First-principles data

With r2SCAN, we obtain for tetragonal K2CuF4 (potassium tetrafluorocuprate(II)) (space group I4/mmm) (remark: not the ground state) a magnetic moment of 0.0 μ_B/atom.
With r2SCAN+rVV10, we obtain for orthorhombic Ag1 Co2 Cu1 Nb2 (space group Pmma) (+1.5% shear strain between [100] and [010]) a magnetic moment of 0.7 μ_B/atom.
With PBEsol, we obtain for orthorhombic Al2 Mn1 Te4 (space group Fmm2) (-2.4% biaxial strain in the (001) plane, other dimensions held) a magnetic moment of 0.0 μ_B/atom.
With LDA, we obtain for monoclinic O8 Ti3 V1 (space group Cm) (-3% biaxial strain in the (001) plane) a magnetic moment of 0.1 μ_B/atom.
With r2SCAN, we obtain for tetragonal Cr1 F1 O4 Sr3 (space group I4/mcm) a magnetic moment of 0.0 μ_B/atom.
Calculations on tetragonal Ag8 Eu1 P4 (space group I4/m) with PBE+U yield a magnetic moment of 0.5 μ_B/atom.
With PBE+U, we obtain for FeZrVO6 (space group C2/m) a magnetic moment of 0.0 μ_B/atom.
With HSE06, we obtain for rhombohedral Ni3 O6 S1 (space group R3) (+1.5% biaxial strain in the (0001) plane) (remark: not the ground state) a magnetic moment of 0.6 μ_B/atom.
With PBE, we obtain for Fe4Pt (space group I4/mmm) a magnetic moment of 2.2 μ_B/atom.
With r2SCAN, we obtain for trigonal Co2 Ni1 Rh1 (space group P3m1) a magnetic moment of 1.3 μ_B/atom.
With PBE, we obtain for PdFeZn2 (space group P4/mmm) (on the lattice of PdPtZn2) a magnetic moment of 0.6 μ_B/atom.
Calculations on Ni3Pt (space group Pm-3m) (on the lattice of Ni3Fe) with TPSS (remark: doubtful) yield a magnetic moment of 0.5 μ_B/atom. As measured, unstrained Ni3Pt (Cu3Au type, Pm-3m) has a saturation moment per atom of 0.415 μB (0 K, ordered state).